Pd on Rh(100) in pseudomorphic registry / RPBE (remark: the same calculation in r2SCAN+rVV10 missed its lab check on wetting) / energy released per atom on forming the first monolayer from free gas-phase atoms (positive if exothermic): 3.43 eV / energy per atom to bury the first monolayer beneath the top substrate layer: 0.60 eV
hydroxylated m-ZrO₂(1̄11) slab carrying 4.5 bridging OH per nm², full inhibitor layer of bis(dimethylamino)dimethylsilane (bound by SiMe2(NMe2)2 + H* → SiC4H12N* + C2H7N), surface cell area 1.33 nm², 2.3 molecules nm⁻² / r2SCAN+rVV10 / mean Si-O bond length to the surface: 1.61 Å / mean N-Zr bond length to the surface: 2.64 Å / mean charge of a molecule's largest adsorbed fragment from Bader analysis: 0.86 e / inhibitor-induced change in the dipole moment of the cell, relative to the uninhibited surface, positive if its positive end points away from the surface: 0.42 e Å